MnGaGe (P4/nmm), (112) surface | r2SCAN | vacuum work function 4.27 eV
CaAuBi (F-43m), (110) surface | r2SCAN | vacuum work function 3.41 eV
Ru₅MnTi₆(011) surface (Immm), treated as non-magnetic | r2SCAN | vacuum work function 3.67 eV
In₄NiLa(010) surface (Cmcm), treated as non-magnetic | r2SCAN | vacuum work function 4.04 eV